## CuNiV₄O₁₂ (#2)
r2SCAN+U results
bulk modulus B0: 55 GPa

## Zn₃Ga₂Se₆ (#146)
DFT-HSE06 results
electron complexity factor (HSE06): 0.9
effective mass m* of electrons along the axis of smallest mass from the HSE06 hybrid functional: 0.17 m0
HSE06 electron effective mass along the heaviest direction: 0.20 m0
HSE06 minimum direct CB1–CB2 splitting near the CBM: 0.91 eV
assured electron Fermi-surface complexity factor Nv*K* at the HSE06 level: 0.9
assured electron density-of-states effective mass (HSE06): 0.18 m0